| Crystal | Case | Functional | Remark | Energy relative to the bulk rutile (P42/mnm) phase without strain [meV per cation] | Energy of the equally strained crystal that it was cut from relative to the bulk rutile (P42/mnm) phase without strain [meV per cation] |
|---|---|---|---|---|---|
| substrate-free ultrathin film of anatase-type TiO₂ (parent space group I41/amd, (112) orientation, 6 cation layers) | under +2% biaxial strain, clean surfaces | r2SCAN on r2SCAN+rVV10 geometries | not checked against measurements; these methods wrongly put other TiO2 phases below rutile | 263.8 | -26.5 |